Simulation summary

When the (10-11) surface plane of Pt2Ag3 (R-3m) (4.8 Å slab) is calculated with MS-PBEl, the density of states within about 0.2 eV of the Fermi energy is 0.524 states/eV per atom.